DFT results

bare W(110), reaction C7H5O* + H2 → benzaldehyde + H* at a full inhibitor layer of benzaldehyde (bound by benzaldehyde → C7H5O* + ½ H2; 2.0 per nm²), 1.48 nm² cell by rev-vdW-DF2//r²SCAN+rVV10 (remark: r2SCAN+rVV10 missed its lab check on layers' densities and losses; a lower path may exist) => activation barrier from the adsorbed state 0.62 eV, ΔE_TS (vs. separated reactants) 0.58 eV, greatest barrier out of a local minimum on the reaction path 0.87 eV
a-Al₂O₃ with an OH site density of 7.2 sites/nm², reaction benzaldehyde → benzaldehyde* (bound by its C and its O), 1.11 nm² cell by optB88-vdW//r²SCAN+rVV10 (remark: r2SCAN+rVV10 missed its lab check on barriers; one patch of a glass that a learned potential made; the slab has a lower form) => activation barrier from the adsorbed state 1.07 eV, ΔE_TS (vs. separated reactants) -0.24 eV
Si(100) 2×1 with both atoms of every dimer bearing one H, etch step H2O2(g) → H2O (near the surface, with no covalent bond to it) + O (on its neighbour Si and a further Si), with the surface's Si-Si parted (the first reaction of H2O2 near the Si-Si back bond of (*Si)2(*SiH)SiH), 1.18 nm² cell by HSE06-D3(BJ)//r²SCAN+rVV10 (remark: r2SCAN+rVV10 missed its lab check on barriers; another bond may react more easily) => activation energy from the adsorbed state 1.13 eV, apparent activation barrier relative to the separated reactants 0.87 eV, reverse activation energy 5.67 eV, overall activation energy, taken as the largest climb from any state to a later one 1.13 eV
HfO₂(-111) (monoclinic phase, bare surface), etch step *Hf + *OH + HBr(g) → *Hf-Br + H2O(g) (HBr turning OH into H2O; once the site has reacted with 1 HBr), 1.31 nm² cell by rev-vdW-DF2//r²SCAN+rVV10 (remark: not checked against measurements) => activation energy from the adsorbed state 0.13 eV, apparent activation barrier relative to the separated reactants -0.29 eV, E_TS − E_products(ads) 0.43 eV
hydrogen-passivated (2×1) reconstruction of the silicon (001) surface, outside the reaction site, reaction SiH2CH3* → SiH* + CH4(g) (elimination from an adsorbed fragment; the group's CH3 leaves with one of its own H atoms) at the two atoms of one dimer (Ge-SiH2CH3 and Ge-H), 2.36 nm² cell by HSE06-D3(BJ)//r²SCAN+rVV10 (remark: not checked against measurements) => activation barrier 2.83 eV, barrier for the back reaction of the adsorbed products 1.25 eV
NH₂/H-terminated GaN(10-10), with one NH₂ per surface Ga and one H per surface N, reaction N-GaMe2* + H → N-GaMe(CH2)* + H2 (hydrogen abstraction by a radical; following N-H* + GaMe3 → N-GaMe2* + CH4; the grafted Ga is bonded to one N and one NH2 of the surface), 0.99 nm² cell by ωB97M-V//r²SCAN+rVV10 (remark: not checked against measurements) => activation energy from the adsorbed state 0.36 eV, relative energy of the transition state (zero = separated reactants) 0.38 eV, barrier for the back reaction of the adsorbed products 0.54 eV, overall activation energy, largest rise from any state to a later one, with desorption included 0.38 eV
a-TiO₂ with an OH site density of 4.1 sites/nm², reaction O-H* + Hf(MeCp)2Me(OMe) → O-Hf(MeCp)2Me* + MeOH (Hf(MeCp)2Me(OMe) = methoxo(methyl)bis(methylcyclopentadienyl)hafnium), 1.46 nm² cell by rev-vdW-DF2//r²SCAN+rVV10 (remark: r2SCAN+rVV10 missed its lab check on barriers; one patch of a glass that a learned potential made) => activation barrier from the adsorbed state 0.44 eV, ΔE_TS (vs. separated reactants) -0.88 eV
bare Cu(111) surface, reaction PhSH → SH* + C6H5* (PhSH = benzenethiol), 0.88 nm² cell by r²SCAN+rVV10 (remark: this method missed its lab check on barriers) => activation barrier from the adsorbed state 0.99 eV, ΔE_TS (vs. separated reactants) -0.18 eV
β-Si₃N₄(0001) with a mixed termination of 6.0 NH₂ nm⁻² and 6.0 NH nm⁻², etch step (*N)2(*NH)Si(OH) + H2O(g) → (*N)2Si(OH)2···*NH2 (H2O adding across the Si-N back bond (to *NH)), 1.50 nm² cell by HSE06-D3(BJ)//r²SCAN+rVV10 (remark: r2SCAN+rVV10 missed its lab check on barriers) => activation energy from the adsorbed state 2.09 eV, transition state energy E_TS referenced to the free reactants 1.56 eV, reverse activation energy 0.49 eV
α-cristobalite SiO₂(101) surface with a single-silanol density of 4.9 nm⁻², reaction Ge-O-H* + HfCl4 → Ge-O-HfCl3* + HCl (next cycle's ligand exchange; following O-H* + GeCl4 → O-GeCl3* + HCl and then O-GeCl3* + H2O → O-GeCl2(OH)* + HCl and then O-GeCl2(OH)* + H2O → O-GeCl(OH)2* + HCl and then O-GeCl(OH)2* + H2O → O-Ge(OH)3* + HCl; the grafted Ge is bonded to one O of the surface), 1.63 nm² cell by rev-vdW-DF2//r²SCAN+rVV10 (remark: r2SCAN+rVV10 missed its lab check on barriers) => activation energy from the adsorbed state 0.83 eV, relative energy of the transition state (zero = separated reactants) -0.35 eV, barrier for the back reaction of the adsorbed products 0.23 eV, overall activation energy, largest rise from any state to a later one, with desorption included 1.01 eV
clean TiN (100) facet, reaction RuO4 → RuO4* (between the inhibitors) at a full inhibitor layer of benzotriazole (bound by benzotriazole → C6H4N3* + ½ H2; 5.0 per nm²), 1.78 nm² cell by optB88-vdW//r²SCAN+rVV10 (remark: not checked against measurements; the adsorbed precursor is ionized, so this holds only at about one per cell; the top may be a constrained point on the way into the layer) => activation barrier from the adsorbed state 3.19 eV
hydroxylated wurtzite ZnO(0001) surface with a bridging OH density of 5.6 nm⁻², reaction O-H* + Sn(NMe2)4 → O-Sn(NMe2)3* + HNMe2 (first ligand exchange), 1.08 nm² cell by r²SCAN+rVV10 (remark: this method missed its lab check on barriers; the polar slab has an unscreened field) => activation energy from the adsorbed state 0.28 eV, relative energy of the transition state (zero = separated reactants) -2.21 eV, barrier for the back reaction of the adsorbed products 0.62 eV, overall activation energy, largest rise from any state to a later one, with desorption included 0.90 eV
fluorinated monoclinic ZrO2(-111), with 18.0 F per nm², etch step *ZrF4 + *O + HF(g) + H2O(g) → *ZrF4-F + *O-H + H2O(g) (HF splitting its H-F bond over ZrF4 and O, with H2O as the proton's relay), at a site with one Zr that starts bonded to O at 1.97, O at 1.99, O at 2.24, F at 2.02, F at 2.07, F at 2.16 and F at 2.36 Å, 1.33 nm² cell by r²SCAN+rVV10 (remark: not checked against measurements; a barrierless path may exist; a better way to the gas may need less; a higher saddle may lie on the way; no saddle was found; the surface is metastable, as it has a lower form) => activation energy relative to the start of the reaction path 2.28 eV
clean Si(001)-2×1, reaction BH3(g) → BH2* + H* (dissociative adsorption; BH2 goes to the Sn atom and H to the Si atom) at the two atoms of one dimer (bare Si and bare Sn), 2.36 nm² cell by rev-vdW-DF2//r²SCAN+rVV10 (remark: r2SCAN+rVV10 missed its lab check on barriers) => activation energy from the adsorbed state 0.26 eV, relative energy of the transition state (zero = separated reactants) -1.21 eV, reverse activation energy 0.24 eV
a-WO₃ with 4.1 OH/nm² (W native oxide model), reaction Ru(acac)2(CO)2 → Ru(acac)(CO)2* + acac* (Ru(acac)2(CO)2 = bis(acetylacetonato)dicarbonylruthenium), 1.46 nm² cell by optB88-vdW//r²SCAN+rVV10 (remark: r2SCAN+rVV10 missed its lab check on barriers; one patch of a glass that a learned potential made) => activation barrier from the adsorbed state 2.29 eV, ΔE_TS (vs. separated reactants) 0.80 eV
glassy AlOF, ligand transfer F* + SiHCl(CH3)2 → Cl* + SiHF(CH3)2, which hands Cl to a top Al atom (originally bonded to 4 F and 2 O), 1.39 nm² cell by r²SCAN+rVV10 (remark: this method missed its lab check on barriers; one site of one small amorphous model; the starting site has a lower form) => activation energy from the adsorbed state 1.19 eV, apparent activation barrier relative to the separated reactants 0.38 eV, E_TS − E_products(ads) 1.59 eV, overall energy barrier, desorption included (largest energy rise from any state to any later state) 1.19 eV